First-principles data

r2SCAN+rVV10 run on Cu3Sn [#221] finished: plasma frequency ω_p along a = 8.42 eV, Drude plasma frequency for E ∥ b = 8.42 eV, ω_p (E ∥ c) = 8.42 eV, plasma frequency maximized over polarization directions = 8.42 eV
r2SCAN+rVV10 run on Sc4Se3S2 [#166] finished: plasma frequency ω_p along a = 2.73 eV, Drude plasma frequency for E ∥ b = 2.73 eV, ω_p (E ∥ c) = 1.03 eV, plasma frequency maximized over polarization directions = 2.73 eV
r2SCAN+rVV10 run on Cd3In [#166] finished: plasma frequency ω_p along a = 9.06 eV, Drude plasma frequency for E ∥ b = 9.06 eV, ω_p (E ∥ c) = 7.32 eV, plasma frequency maximized over polarization directions = 9.06 eV
r2SCAN+rVV10 run on Li2MgBi [Fm-3m] finished: plasma frequency ω_p along a = 6.02 eV, Drude plasma frequency for E ∥ b = 6.02 eV, ω_p (E ∥ c) = 6.02 eV, plasma frequency maximized over polarization directions = 6.02 eV
r2SCAN+rVV10 run on In3Te2Se2 [C2/m] finished: plasma frequency ω_p along a = 2.56 eV, Drude plasma frequency for E ∥ b = 3.77 eV, ω_p (E ∥ c) = 3.93 eV, plasma frequency maximized over polarization directions = 3.93 eV
r2SCAN+rVV10 run on BiSnSe2 [#123] finished: plasma frequency ω_p along a = 5.28 eV, Drude plasma frequency for E ∥ b = 5.28 eV, ω_p (E ∥ c) = 5.74 eV, plasma frequency maximized over polarization directions = 5.74 eV
r2SCAN+rVV10 run on Rb6PdH2 [#12] finished: plasma frequency ω_p along a = 1.83 eV, Drude plasma frequency for E ∥ b = 1.78 eV, ω_p (E ∥ c) = 2.53 eV, plasma frequency maximized over polarization directions = 2.54 eV
r2SCAN+rVV10 run on LiMg2Bi2 [#12] finished: plasma frequency ω_p along a = 0.85 eV, Drude plasma frequency for E ∥ b = 7.33 eV, ω_p (E ∥ c) = 0.82 eV, plasma frequency maximized over polarization directions = 7.33 eV